First-principles data

## a free-standing (110) film of 6 cation layers cut from tetragonal (P42/nmc) HfO2, indexed on a 3.6 × 3.6 × 5.2 Å cell, at -3% biaxial strain, bare
r2SCAN on r2SCAN+rVV10 geometries results
remark: not checked against measurements
relative energy of the identically strained bulk counterpart (unstrained monoclinic P21/c bulk taken as zero): 262.6 meV per cation

## hydrogenated a-SiCN containing 21 atom % H (Si46N32C26H28 supercell), reaction Si-N + HF → Si-F + H-N of one molecule with one Si-N bond, at one 1.79 Å bond picked as typical, with the attacked Si bonded to 3 N and 1 C, and the leaving N to 3 Si at angles of 116° and 120° to the bond
PBE0-D3(BJ) on r2SCAN+rVV10 geometries results
remark: not checked against measurements; the glass is a bond-switching model; this glass's gap and easiest reactions may be those of defects
E(pre-reaction complex) − E(empty glass) − E(free molecule): -0.63 eV

## a-Si3N4 slab terminated by NH2 (4.3 nm⁻²) and NH (4.3 nm⁻²), reaction C5H9O2* + H2O → tBuCOOH + OH* at a full inhibitor layer of pivalic acid (bound by tBuCOOH + NH2* → C5H9O2* + NH3; 3.4 per nm²), 1.16 nm² cell
r2SCAN+rVV10 results
remark: this method missed its lab check on layers' densities and losses; its edge-sharing tetrahedra may be unusually reactive; one patch of a glass that a learned potential made; the slab has a lower form
energy of the adsorbed products relative to the separated reactants: -0.92 eV
ΔEr for non-interacting reactants going to non-interacting products: 0.04 eV
energy of desorption of the volatile product: 0.96 eV

## amorphous In-Ga-Zn oxide (In:Ga:Zn = 1:2:1), O atom (bonded to 1 In and 2 Ga; 3.06 Å from the defect) at an O vacancy (charge 0; the missing O was bonded to 1 In and 2 Ga; nearest metals In at 1.6 Å, Ga at 1.7 Å, Ga at 2.9 Å, In at 3.1 Å and Zn at 3.4 Å)
HSE06 on r2SCAN geometries results
remark: such values missed their lab check; a learned potential made the glass; includes a lasting rearrangement of the glass
¹⁷O quadrupolar coupling constant C_Q: 4.92 MHz

## In3AlAs4 (P-43m), interstitial C, an ordered alloy
HSE06 results
remark: a charge may not be stable; a lower state may be missing; spin-orbit coupling matters here, and is left out; this method missed its lab check
transition level ε(2+/+) measured from the VBM: 0.10 eV
transition level ε(2+/+) measured down from the CBM: 0.94 eV

## α-AlF3 (R-3c, rhombohedral), chlorine interstitial defect (Cl_i)
r2SCAN results
remark: the guest may have taken a host atom's site
net atomic charge of Cl from Bader analysis, defect charge state +3: 1.39 e
net atomic charge of Cl from Bader analysis, defect charge state -1: -0.80 e

## gas-phase dissociative electron attachment e⁻ + ZrF4(NCMe) → ZrF3(NCMe)⁻ (rearranged) + F, NCMe: acetonitrile
PBE0-D3(BJ)//ωB97X-D3(BJ) results
remark: not checked against measurements
0 K thermochemical limit for the reaction: 4.00 eV

## gas-phase reaction SbMe2(NiPr2) → SbMe2 + NiPr2
a collision-limit estimate on CCSD(T)//PBE0-D3(BJ) results
remark: not checked against measurements
log10 of the upper-bound first-order rate constant (s⁻¹) in the high-pressure limit at 200 °C: -4.3
log10 of the upper-bound first-order rate constant (s⁻¹) in the high-pressure limit at 300 °C: -0.1
log10 of the upper-bound first-order rate constant (s⁻¹) in the high-pressure limit at 400 °C: 2.8

## NaLi5Sn4 (R3m, rhombohedral), r2SCAN structure
r2SCAN + spin-orbit coupling results
ρ₀λ product along a (constant mean free path approximation): 35.7 ×10⁻¹⁶ Ω m²
product of bulk resistivity and electron mean free path for current along c, with constant mean free path: 37.8 ×10⁻¹⁶ Ω m²
ρλ (constant λ, from direction-averaged σ): 36.4 ×10⁻¹⁶ Ω m²

## H/GaN(000-1), with the reaction site excluded from the H coverage, reaction CH3* + H* → CH4(g) (recombinative desorption) at two neighbouring top atoms (N-CH3 and N-H), H on three top atoms in four, 1.05 nm² cell
r2SCAN+rVV10 results
remark: the saddle covers only part of the step
transition-state interatomic distance of the C–H bond made in the reaction: 1.30 angstrom
R(N-C) in the transition-state geometry, bond broken: 4.14 angstrom
R(N-H) in the transition-state geometry, bond broken: 1.29 angstrom
lower bound on the magnitude of the imaginary frequency at the transition state: 1454 cm-1

## gaseous O3, name: ozone
binary-encounter-Bethe (BEB) theory on Hartree-Fock orbitals with an ωB97M-V threshold results
remark: its ionization threshold is unsure; spin-contaminated
peak total electron-impact ionisation cross-section: 3.82 Å²

## gaseous Ru(NMe2)3, name: tris(dimethylamido)ruthenium
ωB97X-D3(BJ) results
stockholder (Hirshfeld) charge on Ru: 0.46 e
stockholder (Hirshfeld) charge on each dimethylamido ligand: -0.15 e
Hirshfeld atomic spin population of ruthenium: 0.90
net Hirshfeld spin per N(CH3)2 fragment: 0.04

## amorphous InGaZnO4 (cooled at 3 K/ps), O atom (bonded to 2 In and 2 Zn at 1.97 to 2.22 Å), defect-free, quenched sample 1
r2SCAN results
remark: such values missed their lab check; a learned potential made the glass
¹⁷O quadrupolar coupling constant C_Q: 3.90 MHz
electric field gradient asymmetry parameter: 0.40

## VAl3(102) surface (I4/mmm, tetragonal), axes: 3.8 × 3.8 × 8.3 Å
RPBE//rev-vdW-DF2 results
remark: not checked against measurements
surface formation energy: 1.8 J/m^2

## gaseous MoMeF5⁻, doublet, anion of: pentafluoro(methyl)molybdenum
ωB97X-D3(BJ) results
zero-point vibrational energy: 1.258 eV

## Cl-atom loss on electron ionization of gaseous InCl(NH3) (products: In(NH3)⁺ + Cl + 2 e⁻)
CCSD(T)//ωB97X-D3(BJ) results
remark: not checked against measurements
0 K thermochemical limit for the reaction: 9.44 eV

## surface formed by adsorbing HF on bare rutile TiO2(110) at an areal density of 3.5 nm⁻², removal of one surface atom as H2O(g), 1.15 nm² cell
r2SCAN+rVV10 results
remark: not checked against measurements; a rebuilt layer, which a real surface needn't reach; an upper bound; sensitive to the slab's thickness
E_rem, lowest value among the sites found, any ligands sourced from the surface: 1.26 eV

## clean NiAl(110) surface, C atom (in C3NiO3; bonded to O and Ni) of reacted Ni(CO)4 (split into C3NiO3 (on Al and Ni) and CO (on Ni)), coverage 1.08 per nm²
PBEsol ΔSCF on r2SCAN+rVV10 geometries results
remark: its lab check passed, but had no case like this; other products may be lower
C 1s core-level binding energy (CLBE, Fermi-level reference, aligned to one measured peak): 286.18 eV

## GeI2⁻ formation by gas-phase elimination of atomic Br from GeBrI2⁻
ωB97M-V//ωB97X-D3(BJ) results
remark: not checked against measurements
dissociation energy (T = 0 K): 3.50 eV

## Ru(CH2C(CH)CH2)(C6H6)* on Ru(0001)
RPBE//rev-vdW-DF2 results
remark: the same calculation in rev-vdW-DF2 missed its lab check
formation energy w.r.t. Ru(s) + CH4(g) + H2(g): 11.94 eV

## mixed-dimer (2×4) reconstruction of clean InP(001), reaction GaCl3(g) → GaCl2* + Cl* (dissociative adsorption; GaCl2 goes to the P atom and Cl to the In atom) at the two atoms of one dimer (bare In and bare P), 2.77 nm² cell
transition-state theory on HSE06-D3(BJ)//r2SCAN+rVV10 results
remark: r2SCAN+rVV10 missed its lab check on barriers; the saddle may be that of another motion
base-10 logarithm of the rate constant (s⁻¹) at 400 °C, with the adsorbed state as the initial state: 10.2
base-10 logarithm of the rate constant (s⁻¹) at 550 °C, with the adsorbed state as the initial state: 10.7
base-10 logarithm of the rate constant (s⁻¹) at 700 °C, with the adsorbed state as the initial state: 11.1

## adsorbed HfCl4 on a-Si2N2O with coverages of 1.7 nm⁻² NH2, 3.4 nm⁻² OH and 3.4 nm⁻² NH, coverage 0.85 per nm², intact
rev-vdW-DF2//r2SCAN+rVV10 results
remark: not checked against measurements; one small patch, and a learned potential made the glass; the surface is metastable, as it has a lower form
adsorption energy (negative if bound): -1.51 eV

## RhAl (Pm-3m), slip by 1/2[1-11] on (110), under 3% compressive strain along the plane's normal, counting the work against that constant stress
LDA on r2SCAN geometries results
remark: not checked against measurements; the energy rises all the way to the end
unstable stacking fault energy γ_usf with relaxation only normal to the slip plane: 1686 mJ/m²

## CoSi(100) slab with one I atom substituted at the Si site 3.0 Å below its Co/Si-terminated surface
BEEF-vdW on rescaled rev-vdW-DF2 geometries results
remark: the same calculation in rev-vdW-DF2 missed its lab check on pure metals; the clean slab may be magnetic
substitution energy ΔE_sub (I source: HI gas minus 0.5 H2, Si sink: solid Si): 5.18 eV